First-principles data

[r2SCAN] fluorite CaF2, Hf_i migration, path: the lowest for long-range travel, charge +2 (remark: a rival form or path lies close; the supercell may bias an open shell's anisotropy; not checked against measurements): migration barrier at a hydrostatic volume change of -1.5% = 2.910 eV, migration barrier at a hydrostatic volume change of +1.5% = 2.723 eV, migration barrier at -2% biaxial strain in the (001) plane in the most favourable orientation = 2.842 eV, migration barrier at +2% biaxial strain in the (001) plane in the most favourable orientation = 2.472 eV, migration barrier at -1% strain under uniaxial stress along [110] in the most favourable orientation = 2.747 eV, migration barrier at +1% strain under uniaxial stress along [110] in the most favourable orientation = 2.728 eV
[r2SCAN] zircon-type HfSiO4, Al_i migration, path: the lowest for long-range travel, charge +1 (remark: a rival form or path lies close; not checked against measurements): migration barrier at a hydrostatic volume change of -1.5% = 1.738 eV, migration barrier at a hydrostatic volume change of +1.5% = 1.808 eV, migration barrier at -2% biaxial strain in the (001) plane = 1.774 eV, migration barrier at +2% biaxial strain in the (001) plane = 1.768 eV, migration barrier at -1% strain under uniaxial stress along [100] in the most favourable orientation = 1.770 eV, migration barrier at +1% strain under uniaxial stress along [100] in the most favourable orientation = 1.768 eV
[RPBE] hcp Co, vacancy-assisted diffusion of substitutional Ga on Co sites, path: the lowest for long-range travel (remark: a rival form or path lies close; this method missed its lab check): migration barrier at a hydrostatic volume change of -1.5% = 0.987 eV, migration barrier at a hydrostatic volume change of +1.5% = 0.921 eV, migration barrier at -2% biaxial strain in the (001) plane = 1.041 eV, migration barrier at +2% biaxial strain in the (001) plane = 0.821 eV, migration barrier at -1% strain under uniaxial stress along [100] in the most favourable orientation = 0.929 eV, migration barrier at +1% strain under uniaxial stress along [100] in the most favourable orientation = 0.916 eV
[PBEsol] TiN, vacancy-assisted diffusion of substitutional Ni on Ti sites, path: the lowest for long-range travel (remark: not checked against measurements): migration barrier at a hydrostatic volume change of -1.5% = 2.811 eV, migration barrier at a hydrostatic volume change of +1.5% = 2.523 eV, migration barrier at +2% biaxial strain in the (001) plane in the most favourable orientation = 2.303 eV, migration barrier at -1% strain under uniaxial stress along [100] in the most favourable orientation = 2.692 eV, migration barrier at +1% strain under uniaxial stress along [100] in the most favourable orientation = 2.569 eV
[RPBE] Ni, vacancy-assisted diffusion of substitutional Re on Ni sites, path: the lowest for long-range travel (remark: a rival form or path lies close; this method missed its lab check): migration barrier at a hydrostatic volume change of -1.5% = 1.654 eV, migration barrier at a hydrostatic volume change of +1.5% = 1.651 eV, migration barrier at -2% biaxial strain in the (111) plane in the most favourable orientation = 1.602 eV, migration barrier at +2% biaxial strain in the (111) plane in the most favourable orientation = 1.593 eV, migration barrier at -1% strain under uniaxial stress along [100] in the most favourable orientation = 1.608 eV, migration barrier at +1% strain under uniaxial stress along [100] in the most favourable orientation = 1.568 eV
[r2SCAN] anatase (TiO2), Ca_i migration, path: the lowest for long-range travel, charge +2 (remark: a rival form or path lies close; not checked against measurements): migration barrier at a hydrostatic volume change of -1.5% = 0.849 eV, migration barrier at a hydrostatic volume change of +1.5% = 0.723 eV, migration barrier at -1% strain under uniaxial stress along [100] in the most favourable orientation = 0.785 eV, migration barrier at +1% strain under uniaxial stress along [100] in the most favourable orientation = 0.761 eV